Computed values

Crystal, Symmetry, Case, Functional, Remark, Result
cubic KBH₄, No. 216, "(001) face, 10.0-Å-thick slab", PBEsol+D3(BJ), doubtful: it includes the strain energy of another functional's geometry, γ_surf 0.24 J m⁻²
TaNb2Al9, Immm, -, r2SCAN, -, average volume per atom 15.7 Å^3/atom
4H-SiC, -, "indium substitutional on silicon (site 2 of 2), sublattice concentration 1/16", PET-OMat-S (machine-learned potential), -, substitutional energy 4.26 eV
Ni3S4, I41/amd, -, r2SCAN, -, D(E) averaged from about 0.4 eV below to about 0.4 eV above EF 0.512 states/eV per atom
Li₂CaGeO₄, No. 121, "(100) face, 12.8-Å-thick slab", PBE, -, electron affinity χ 3.40 eV
ordered In₀.₄Sc₀.₆N, No. 71, -, PBEsol, -, E_form -1.16 eV/atom
BiIr₂NbS₈, No. 31, "free-standing 2D crystal, 1L", r2SCAN+D3(BJ)-ATM, doubtful: it includes the strain energy of another functional's geometry, E_form -0.60 eV/atom
Zn₆MoWN₈, No. 6, -, r2SCAN, -, average volume per atom 12.2 Å^3/atom
MgZn7O8, Fm-3m, -, PBE, doubtful: it includes the strain energy of another functional's geometry, enthalpy of mixing ΔH_mix from the Fm-3m end members ZnO and MgO -1.860 meV/atom
TiTaSi₄, No. 13, "(001) face, 6.2-Å-thick slab", PBEsol, -, D(E) averaged from about 0.2 eV below to about 0.2 eV above EF 0.742 states/eV per atom
NbP₂, No. 12, "(100) face, 7.7-Å-thick slab", r2SCAN, -, mean NN distance 2.380 Å; distance between the top and bottom atomic planes of the slab 6.135 Å; closest atom–atom distance 2.151 Å
SnSe₂O₆, No. 14, -, PBEsol, -, average volume per atom 15.1 Å^3/atom